Computed values

## tetragonal bismuth oxyselenide (Bi$_{2}$O$_{2}$Se) (space group I4/mmm, #139)
r2SCAN results
median energy of the optical transitions: 4.197 eV

## orthorhombic Ga$_{2}$N$_{3}$Sc (space group Amm2, #38)
HSE06 results
volume: 12 Å³ per atom

## orthorhombic CoGdPbSi$_{2}$ (space group Aem2, #39), at 7.5 GPa
PBEsol results
lattice constant a: 6.112 Å
lattice constant b: 5.976 Å
lattice constant c: 9.501 Å
density: 9.180 g/cm³
mean distance to the nearest neighbour: 2.365 Å
shortest distance from Gd to its first shell of neighbours: 2.853 Å

## trigonal HfS$_{8}$Sn$_{2}$V (space group P3m1, #156), spins alternating (0001) planes
rVV10 results
density: 4.536 g/cm³
mean distance to the nearest neighbour: 2.553 Å

## W8Pt (space group I4/mmm), at 16 GPa
GFN1-xTB (tight binding) results
volume: 16 Å³ per atom

## trigonal LiNaS$_{4}$Ta$_{2}$ (space group P-3m1, #164)
HSE06 results
volume: 17 Å³ per atom

## rhombohedral BaCoLa$_{2}$ (space group R-3m, #166)
HSE06 results
bulk modulus: 21 GPa

## monoclinic As$_{2}$O$_{9}$S$_{2}$ (space group P2$_{1}$/c, #14), at 2 GPa
LDA results
theoretical band gap: 4.3 eV

## tetragonal Al$_{4}$Co$_{5}$Fe (space group P4/mmm, #123)
PBEsol results
density of states within about 0.2 eV of the Fermi level: 0.444 states/eV per atom
spin polarisation near the Fermi level: 16.43 %
shear modulus (Hill average): 110.5 GPa
Young's modulus (Hill average): 279.3 GPa
elastic constant C11: 301.9 GPa
elastic constant C12: 136.2 GPa

## tetragonal AgAuTi (space group I4mm, #107)
TM results
volume: 17 Å³ per atom

## tetragonal FePt$_{5}$Zn$_{4}$ (space group P4/mmm, #123)
rVV10 results
elastic constant C13: 144.0 GPa
elastic constant C33: 209.7 GPa
elastic constant C44: 74.84 GPa
largest spin moment on one atom: 3.071 μB
magnetocrystalline anisotropy (positive for an easy axis): -0.214 meV/atom
magnetocrystalline anisotropy per volume (positive for an easy axis): -2.308 MJ/m³

## tetragonal Mg$_{2}$Pb$_{2}$SSe$_{3}$ (space group P4mm, #99), +3% biaxial strain in the (110) plane
r2SCAN results
mean electron mass: 0.40 electron masses

## triclinic C$_{3}$H$_{6}$N$_{8}$ (space group P-1, #2), at 1 GPa
rVV10 results
remark: doubtful
hole mass (harmonic mean over directions): 2.695 m_e

## rhombohedral Al$_{5}$Ga$_{2}$P$_{7}$ (space group R3m, #160)
r2SCAN results
hole mass (harmonic mean over directions): 0.347 m_e

## hexagonal PtSbSr (space group P6$_{3}$/mmc, #194)
rVV10 results
remark: doubtful: it includes the strain energy of another functional's geometry
energy of formation: -0.9 eV per atom

## tetragonal CoMnRu$_{2}$ (space group I4/mmm, #139)
PBEsol results
remark: not the ground state
theoretical band gap: 0.0 eV